First-principles data

AgCuNiAl (#216) by DFT-r2SCAN -> volume 13 Å3/atom